- rutile germanium oxide [P4_2/mnm], N(O), spin-polarized, total moment 0 μB at charge state +5 and 1 μB at charge state +4, not the lowest-energy structure but a metastable one at charge state +4: HSE06 + one-dimensional multiphonon theory (remark: it has rearranged away from the named sites; the same atoms are lower as another defect; an unsure charge correction; from an extrapolated curve; near or past the s-wave limit, so it only shows fast capture; such values missed their lab check badly, and real capture can be far faster) direct MPE electron capture cross section at room temperature (initial charge +5) 1.4e-11 cm², direct MPE electron capture cross section at 150 K (initial charge +5) 2.6e-11 cm², direct MPE electron capture cross section at 450 K (initial charge +5) 9.3e-12 cm², nonradiative electron capture coefficient at room temperature, direct multiphonon emission, for a center initially in charge state +5 0.00031 cm³/s, Eσ for electron capture near 300 K, initial charge state q = +5 -0.02 eV
- indium gallium oxide (amorphous, 2 In per 1 Ga), O atom (bonded to 2 In and 1 Ga; 2.72 Å from the defect) at an O vacancy (charge +2; the missing O was bonded to 2 In and 2 Ga; nearest metals In at 1.8 Å, Ga at 2.1 Å, In at 2.2 Å, Ga at 2.6 Å and Ga at 3.4 Å): r2SCAN (remark: such values missed their lab check; a learned potential made the glass; includes a lasting rearrangement of the glass) oxygen-17 quadrupolar coupling C_Q 4.35 MHz, ηQ 0.14
- Cu3Sn [Pmmn], D0a structure, axes b < c < a, in shear on (010) along [001], other stresses relaxed: r2SCAN energy increase ΔE relative to the unsheared crystal at 13.1% shear strain 35.1 meV atom⁻¹, energy increase ΔE relative to the unsheared crystal at 14% shear strain 38.7 meV atom⁻¹
- InGaZnO4 quenched into the amorphous state at 3 K ps⁻¹, In atom (with a share of the trapped electrons; neighbours O at 2.17, 2.19, 2.23, 2.38 and 2.50 Å; nearest metal In at 2.86 Å; 1.93 Å from the defect) at an O vacancy holding one H (charge -1; as H on metal; the missing O was bonded to 2 In and 1 Zn; nearest metals In at 1.8 Å, In at 1.9 Å, Zn at 2.2 Å, Ga at 3.3 Å and Zn at 3.5 Å): LAK ΔSCF on r2SCAN geometries (remark: not checked against measurements; a learned potential made the glass; it may ionize in a larger cell; metals trap two of the electrons, and in HSE06 such forms are almost never as stable as charge +1; without the cell's charged background, about 0.2 eV higher per unit of positive charge) XPS chemical shift ΔEb of the In 3d level relative to its mean in the defect-free film -0.57 eV